Crystal & Symmetry & System & Theory & Remark & Anisotropic component (A∥ − A_iso)/2 of the ⁹¹Zr hyperfine tensor [MHz] \\
\hline
baddeleyite (ZrO2) & - & complex formed by Zr-site Al and O-site N, charge +3, spin 1/2, on the O site with 3 Zr at a mean 2.09 Å, about C1 symmetry, nucleus: Zr with 6 O at 2.01 to 2.28 Å and 1 N at 2.86 Å, 2.86 Å from the atom with the most spin & DD-PBE0 on HSE06 geometries & the isotropic part lacks core polarization & -1.97 \\
wurtzite AlN & P63mc & complex formed by Al-site Ti and Al-site Zr, charge +1, spin 1/2, about Cs symmetry, nucleus: Zr with 5 N at 2.03 to 2.87 Å, part of the defect, 3.12 Å from the atom with the most spin & hybrid DFT (HSE06) & hardly checked against measurements for such a metal; the isotropic part lacks core polarization & -1.87 \\
beta-Ga2O3 & C2/m & complex formed by Ga-site Li and Ga-site Zr, charge 0, spin 1/2, on the Ga site with 4 O at a mean 1.84 Å and the Ga site with 6 O at a mean 2.00 Å, about C1 symmetry, nucleus: Zr with 6 O at 1.92 to 2.29 Å, part of the defect, 4.48 Å from the atom with the most spin & hybrid DFT (HSE06) & the isotropic part lacks core polarization & -0.15 \\